Calculated properties

PBE0 gives SrPbTi₂O₆ [No. 121] (remark: doubtful: it includes the strain energy of another functional's geometry) an energy of mixing from SrTiO3 and PbTiO3 in the I4/mcm structure of -0.659 meV/atom.